Formula & System & Theory & Result \\
\hline
polar Pca2₁ ZrO₂ containing Ca on 3.12% of cation sites together with compensating O-site vacancies on 1.56% of O sites & (001) film at 0% biaxial strain, one quasi-random Zr31CaO63 cell & r2SCAN+rVV10 & volume per cation site 34.07 Å³; mean polar displacement of the anions from their fluorite sites 0.276 Å; mean in-plane stress (positive if tensile) 0.0 GPa \\
wurtzite Al₀.₇₅Sc₀.₂₅N doped with 4.17% In on the cation sites & stress-free, one quasi-random Al34Sc12In2N48 cell & r2SCAN+rVV10 & volume per cation site 22.83 Å³; c/a ratio 1.560; mean internal parameter u 0.3895 \\
polar orthorhombic (Pca21) HfO2 with Ce on 9.38% of the cation sites & stress-free, one quasi-random Hf29Ce3O64 cell & r2SCAN+rVV10 & volume per cation site 33.87 Å³; mean polar displacement of the anions from their fluorite sites 0.273 Å \\
Ce-alloyed polar Pca2₁ HfO₂ with Ce on 6.25% of cation sites & clamped to the polar phase's (111) plane at -1% biaxial strain, in its own lowest orientation, one quasi-random Hf30Ce2O64 cell & r2SCAN+rVV10 & volume per cation site 33.25 Å³; mean in-plane stress (positive if tensile) -3.8 GPa \\